DFT results

* bare (110)-oriented In$_{0.5}$Ga$_{0.5}$As substrate, etch step *AsH + HF(g) → F (on 1 In) + *AsH-H (HF splitting its H-F bond; once the site has reacted with 1 HF), 1.46 nm² surface cell: r2SCAN+rVV10 (remark: the alloy is an ordered stand-in; the saddle covers only a later part of the step; charges from the smooth valence density) summed Bader partial charge of the atoms supplied by the gas (transition state) -0.48 e
* hydroxylated α-cristobalite SiO$_{2}$(101) (4.9 OH/nm², single silanols), etch step (*CH2)2(*O)SiF + CH3F(g) → (*CH2)2SiF2 + *OCH3 (CH3F breaking the Si-O back bond; CH2 in place of two of the site's O neighbours), 1.63 nm² surface cell: r2SCAN+rVV10 (remark: charges from the smooth valence density) total Bader charge of the atoms that came from the gas (after the step, with any gaseous product gone) -0.27 e
* clean (11$\bar{2}$0) surface of GaN, reaction Zn(C2H5)2(g) → ZnC2H5* + C2H5* (dissociative adsorption; ZnC2H5 goes to the N atom and C2H5 to the Ga atom) at two bonded surface atoms (bare Ga and bare N), 1.14 nm² supercell: r2SCAN+rVV10 (remark: charges from the smooth valence density) adsorbed-product Bader charge summed over the atoms from the gas 0.16 e
* bare hexagonal La2O3(0001), etch step CH3F(g) → CH3 (on 1 O) + F (on 3 La), with the surface's La-O formed (CH3F breaking its C-F bond), 1.20 nm² cell: r2SCAN+rVV10 (remark: charges from the smooth valence density) summed Bader partial charge of the atoms supplied by the gas (transition state) -0.26 e, net charge of the gas-derived atoms from Bader analysis of the adsorbed product state -0.29 e
* clean (110) surface of AlAs, reaction As(CH3)3(g) → As(CH3)2* + CH3* (dissociative adsorption; As(CH3)2 goes to the As atom and CH3 to the Al atom) at two bonded surface atoms (bare Al and bare As), 1.36 nm² supercell: r2SCAN+rVV10 (remark: charges from the smooth valence density) total Bader charge of the incoming gas-phase atoms at the transition state -0.34 e, adsorbed-product Bader charge summed over the atoms from the gas -0.62 e
* fluorinated wurtzite ZnO(10$\bar{1}$0) with 11.9 F per nm², etch step *ZnF + HF(g) → *ZnF-F + H (on 1 O), where F is shared with Zn and Zn (HF splitting its H-F bond), site Zn initially bonded to O (1.88 Å), O (1.93 Å), O (1.99 Å) and F (2.05 Å), 1.34 nm² cell: r2SCAN+rVV10 (remark: the saddle covers only a later part of the step; the surface is metastable, as it has a lower form; charges from the smooth valence density) summed Bader partial charge of the atoms supplied by the gas (transition state) -0.09 e
* clean (110) surface of InP, reaction H2O(g) → OH* + H* (dissociative adsorption; OH goes to the In atom and H to the P atom) at two top atoms that face each other across a trough (bare In and bare P), 1.47 nm² supercell: r2SCAN+rVV10 (remark: charges from the smooth valence density) total Bader charge of the incoming gas-phase atoms at the transition state -0.51 e, adsorbed-product Bader charge summed over the atoms from the gas -1.05 e
* (0001) face of beta-Si$_{3}$N$_{4}$ carrying 6.0 NH$_{2}$ and 6.0 NH groups per square nanometer, etch step (*N)2Si(OH)2 + HF(g) → (*N)SiF(OH)2 + *NH (HF breaking the Si-N back bond; once the site has reacted with 1 H2O; the site also has a dative bond to *NH2), 1.50 nm² surface cell: r2SCAN+rVV10 (remark: includes the relief of any strain from the step before; other bonds change too; charges from the smooth valence density) net charge of the gas-derived atoms from Bader analysis of the adsorbed product state -0.40 e